First-principles data

## Mg$_3$CdTe$_4$ (space group P-43m), aluminum interstitial (Al$_{\mathrm{i}}$), ordered alloy
DD-RSH-CAM results
minimum Al–Te interatomic distance in charge state +3: 2.62 angstrom
minimum Al–Mg interatomic distance in charge state +1: 2.99 angstrom
minimum Al–Cd interatomic distance in charge state -1: 2.53 angstrom